DFT results

cubic ScLiSn (F4̄3m, No. 216) | PBE | density of states within about 0.4 eV of the Fermi energy: 0.230 states/eV per atom
vanadium(IV) sulfide, neutral S vacancy in a sheet, 36 atoms/cell | PBE | density of states within about 0.4 eV of the Fermi energy: 0.547 states/eV per atom
MoN (P63/mmc), Bi substituting for Mo (site 2 of 2), 1 in 16 | PBE | density of states within about 0.4 eV of the Fermi energy: 0.434 states/eV per atom
hexagonal tantalum monophosphide (P6̄m2, No. 187), substitutional Te on the P site, 12.5% Te doping, -1.2% biaxial strain in the (0001) plane | PBE | density of states within about 0.4 eV of the Fermi energy: 0.225 states/eV per atom
germanium, P on a lattice site, on 1 of 32 sublattice sites | r2SCAN | density of states within about 0.4 eV of the Fermi energy: 0.191 states/eV per atom
SnSi4Ge5 (Cm), Al substituting for Si (site 4 of 4), 1 in 12 | PBEsol | density of states within about 0.4 eV of the Fermi energy: 0.106 states/eV per atom
TaNbC2 (R-3m), neutral C vacancy, 28-atom cell | PBEsol | density of states within about 0.4 eV of the Fermi energy: 0.359 states/eV per atom
monoclinic CaTi₂S₄ (P2/m, No. 10) | PBEsol | density of states within about 0.4 eV of the Fermi energy: 0.545 states/eV per atom
hexagonal zirconium(III) bromide (P6₃/mcm, No. 193), substitutional I on the Br site, dopant: I, 16.7% | TPSS (remark: doubtful) | density of states within about 0.4 eV of the Fermi energy: 0.315 states/eV per atom
orthorhombic Ta₅NbC₃N₃ (Imm2, No. 44) | TPSS | density of states within about 0.4 eV of the Fermi energy: 0.322 states/eV per atom
rhombohedral Co₃NiSi₄ (R3, No. 146) | LDA | density of states within about 0.4 eV of the Fermi energy: 0.336 states/eV per atom
tetragonal TaIrCo₂ (P4/mmm, No. 123), substitutional Ti on the Ta site, dopant: Ti, 25% | WC | density of states within about 0.4 eV of the Fermi energy: 0.896 states/eV per atom
orthorhombic Si₃C (Imm2, No. 44), substitutional B on the Si site (site 1 of 3), dopant: B, 8.33% | r2SCAN | density of states within about 0.4 eV of the Fermi energy: 0.089 states/eV per atom
trigonal Hf₂Zr₃NbN₆ (P3m1, No. 156), substitutional W on the Nb site, on 1 of 4 sublattice sites | r2SCAN | density of states within about 0.4 eV of the Fermi energy: 0.273 states/eV per atom
Ca2N (R-3m) | MS2 | density of states within about 0.4 eV of the Fermi energy: 0.297 states/eV per atom
orthorhombic hafnium diboride (Cmmm, No. 65) | PBEsol | density of states within about 0.4 eV of the Fermi energy: 0.091 states/eV per atom | unscreened plasma energy averaged over polarisation directions: 4.709 eV | orientation-averaged ρλ product: 21.81 10⁻¹⁶ Ω m²
trigonal TiSSe (P3̄m1, No. 164) | PBE | density of states within about 0.4 eV of the Fermi energy: 0.284 states/eV per atom
trigonal GeSi₅C₅Sn (P3m1, No. 156), substitutional B on the C site (site 2 of 5), dopant: B, 20% | r2SCAN+SOC | density of states within about 0.4 eV of the Fermi energy: 0.148 states/eV per atom
TiMo3N4 (P-6m2) | SCAN | density of states within about 0.4 eV of the Fermi energy: 0.419 states/eV per atom
orthorhombic Sr₂GaAl₂Ge (Pmm2, No. 25), neutral Al vacancy (next to 2 Ga and 1 Ge), 24 atoms/cell | optB88-vdW | density of states within about 0.4 eV of the Fermi energy: 0.477 states/eV per atom
trigonal Ge₂PbC₃ (P3m1, No. 156) | PBEsol | density of states within about 0.4 eV of the Fermi energy: 0.181 states/eV per atom
monoclinic WMo₂Pt₆ (C2/m, No. 12), neutral Pt vacancy (next to 5 Mo and 7 Pt), 27 atoms/cell | vdW-DF2 | density of states within about 0.4 eV of the Fermi energy: 0.625 states/eV per atom
Ti5Ga3 (P63/mcm), Zn substituting for Ga, 16.7% Zn | MS2 | density of states within about 0.4 eV of the Fermi energy: 0.996 states/eV per atom
InAl5 (C2/m), neutral In vacancy, 36-atom cell | PBE | density of states within about 0.4 eV of the Fermi energy: 0.426 states/eV per atom
B2 FeCo | PBEsol (remark: doubtful) | density of states within about 0.4 eV of the Fermi energy: 0.739 states/eV per atom | spin polarisation of the electronic states near the Fermi level: -56.93 %
orthorhombic FePtPdNi (Pmmm, No. 47), substitutional Ga on the Fe site, dopant: Ga, 25% | PBEsol | density of states within about 0.4 eV of the Fermi energy: 0.862 states/eV per atom | spin polarisation of the electronic states near the Fermi level: -42.40 % | cell spin magnetic moment: 14.36 μ_B | largest atomic spin magnetic moment: 3.106 μ_B
tetragonal RhCoAl₂ (P4/mmm, No. 123), substitutional Pd on the Rh site, dopant: Pd, 25% | PBEsol | density of states within about 0.4 eV of the Fermi energy: 0.411 states/eV per atom | spin polarisation of the electronic states near the Fermi level: 15.32 % | cell spin magnetic moment: 1.605 μ_B | largest atomic spin magnetic moment: 0.445 μ_B
hexagonal TiMoS₄ (P6̄m2, No. 187), neutral native Ti interstitial, 24 atoms/cell | optB88-vdW | density of states within about 0.4 eV of the Fermi energy: 0.430 states/eV per atom
tetragonal HfZrN₂ (P4/nmm, No. 129) | LDA | density of states within about 0.4 eV of the Fermi energy: 0.298 states/eV per atom
tetragonal Ta₃Al₅ (P4/mmm, No. 123), substitutional Si on the Al site (next to 8 Al and 4 Ta), dopant: Si, 10% | SCAN | density of states within about 0.4 eV of the Fermi energy: 0.442 states/eV per atom
monoclinic Sn₂GeSi₅C₄ (Pm, No. 6) | r2SCAN | density of states within about 0.4 eV of the Fermi energy: 0.171 states/eV per atom
cubic Sr₄Bi₃ (I4̄3d, No. 220), neutral Bi vacancy, 28 atoms/cell | PBEsol (remark: doubtful) | density of states within about 0.4 eV of the Fermi energy: 0.203 states/eV per atom